First-principles data

Ti<sub>3</sub>Mo<sub>2</sub>Zn intermetallic, thin film exposing the (101) face, ~9 Å thick ({310} of the parent cubic lattice), outermost Ti replaced by Nb by GGA-PBEsol → near-Fermi-level density of states (DOS, window half-width ≈ 0.2 eV) 1.105 states/eV per atom
PdCu2Se4 (space group Imma), neutral Cu-on-Se antisite (next to 2 Cu and 2 Pd), 28-atom cell by HSEsol → near-Fermi-level density of states (DOS, window half-width ≈ 0.4 eV) 0.439 states/eV per atom
(100)-oriented AlBAs<sub>2</sub> surface (space group No. 115), 9.1 Å thick by r2SCAN meta-GGA → avg. NN distance r<sub>NN</sub> 2.209 Å, distance between the top and bottom atomic planes of the slab 8.251 Å, min. internuclear distance 2.009 Å
Pt<sub>2</sub>Cu<sub>3</sub> intermetallic (space group No. 84), (110) slab, 8.2 Å thick by HSE06 hybrid DFT → theoretical bandgap energy 0.0 eV
La<sub>3</sub>Al<sub>4</sub>Ge<sub>2</sub> (lanthanum aluminum germanide) (space group No. 12), (010) slab, 4.3 Å thick by HISS+SOC (remark: doubtful: it includes the strain energy of another functional's geometry) → surface energy σ 1.2 J/m2
ScInAl<sub>6</sub>N<sub>8</sub> (scandium indium aluminum nitride) (space group No. 156), neutral nitrogen monovacancy (site 1 of 8), 64-atom simulation cell by HLE16 (remark: doubtful) → total spin magnetic moment of the cell 1.007 μ_B
ScV<sub>2</sub> intermetallic (space group No. 139) by PBEsol+DMFT → long-time d-shell moment in the paramagnet (maximum over sites) 0.225 μ_B, max. instantaneous d moment 1.953 μ_B, effective mass enhancement 1.268
1T'-TaTe<sub>2</sub> by HSE06+D3(BJ) → near-Fermi-level density of states (DOS, window half-width ≈ 0.4 eV) 0.305 states/eV per atom
FrLuSe<sub>2</sub> (francium lutetium selenide) (space group No. 166), (11-20) slab, 10.3 Å thick by HSE06 hybrid DFT → avg. NN distance r<sub>NN</sub> 2.973 Å, distance between the top and bottom atomic planes of the slab 9.688 Å, min. internuclear distance 2.667 Å
(010)-oriented SnIn<sub>2</sub>TeO<sub>8</sub> surface (space group No. 65), 10.5 Å thick by r2SCAN+D3(BJ)-ATM → surface energy σ 0.8 J/m2
NbRh2Al (space group P4/mmm), (110) surface, 4.1 Å film by HSE06 hybrid DFT → work function 4.4 eV
MgSc<sub>2</sub>Al<sub>9</sub> intermetallic (space group No. 123), hafnium substitutional on scandium, 1/8 substitution by GGA-PBEsol → near-Fermi-level density of states (DOS, window half-width ≈ 0.4 eV) 0.393 states/eV per atom
Mn<sub>5</sub>Si (manganese silicide) (space group No. 189) by r2SCAN meta-GGA → lowest zone-center optical phonon frequency (negative if imaginary) 159.4 cm-1
Hf<sub>3</sub>ZrO<sub>8</sub> (hafnium zirconium oxide) (space group No. 121) by r2SCAN meta-GGA → volumetric mass density 9.469 g cm⁻³, avg. NN distance r<sub>NN</sub> 2.052 Å, lattice parameter a 5.051 Å, lattice parameter c 10.38 Å, mean bond length at the Hf site for 4-fold coordination 2.050 Å, mean bond length at the Zr site for 4-fold coordination 2.078 Å
Pd<sub>4</sub>Cu<sub>3</sub>As (palladium copper arsenide) (space group No. 139), neutral antisite palladium on the copper sublattice (next to 1 As, 5 Cu and 8 Pd), 32-atom simulation cell by HSE06 hybrid DFT → near-Fermi-level density of states (DOS, window half-width ≈ 0.4 eV) 0.291 states/eV per atom
Ta3Ag2, (110) film, about 7 Å thick, with Cu for the outermost Ag by HSE12s → work function 4.5 eV